{"formula": "CuPt-ordered InP0.5As0.5", "xc": "PBE+rVV10L", "calculated occupied-unoccupied gap [eV]": 0.000}
{"formula": "PdTe2", "sg": "No. 205", "case": "neutral Pd vacancy (VPd), 24-atom host supercell", "xc": "r2SCAN", "calculated occupied-unoccupied gap [eV]": 0.000}